Compound  Space group  System  Method  Remark  Calculated band gap [eV]  experiment
ordered CdS0.5Se0.5  P3m1  -  HSE06  -  1.67  -
SnSi2Ge3  I-4m2  +1.5% biaxial strain in the (001) plane  PBE0  -  1.29  -
ordered Sr3Si0.5Ge0.5O  Imm2  -  HSE06@PBE  -  0.78  -
ordered W0.5Mo0.5Se2  -  atomically thin sheet  HSE06@PBE  -  1.93  -
SnSrTa2O6  P4/mmm  -  PBE  -  0.00  -
HfSnO4  P21/c  -  PBEsol  -  2.55  -
RuNiGeSi  P21/m  +1.5% biaxial strain in the (010) plane  PBE  -  0.00  -
In2NAs  P3m1  (0001) in-plane biaxial strain of -0.5%  PBEsol  -  0.00  -
TiNbN2  P4/mmm  -  rev-vdW-DF2  -  0.00  -
ordered Ba0.5Ca0.5TiO3  P4/mmm  -  PBE  -  1.76  -
MnFeSb  P-62m  on the lattice of MnFeAs  SCAN  -  0.00  -
Bi2Se3  -  atomically thin sheet  LDA  -  0.81  -
Al2NP  P4/mmm  -  RPBE  -  0.00  -
pyrite FeS2  -  -  HSE06  -  1.85  -
Ag2PbAsI  P3m1  (0001) in-plane biaxial strain of -0.75%  PBEsol  -  0.37  -
ordered Hg0.25Cd0.75S0.75Se0.25  P3m1  -  HSE06@PBE  -  1.32  -
Ti8CN3  C222  (001) in-plane biaxial strain of +3.6%  r2SCAN  -  0.00  -
seifertite (SiO2)  Pbcn  -  PBEsol  -  5.65  SiO2 (phase not stated): band gap 9.0 eV (indirect)
NiCdTi2O6  R3  -  r²SCANh  -  3.93  -
ordered GaP0.5As0.25Sb0.25  P-42m  lattice parameters set to In4P2AsSb values  PBE0  doubtful: the run may have ended in a false, metastable or unconverged electronic or spin state  0.00  -
InGa2AlO6  R3  -  HSE06@PBE  -  4.31  -
GeSiN2O  Cm  (001) in-plane biaxial strain of -1%  HSE06@PBE  -  5.28  -
Pt2Ni3Ge2Si3  P3m1  -  TPSS  -  0.00  -
NbSSe  P63mc  at 1 GPa  LDA  -  0.00  -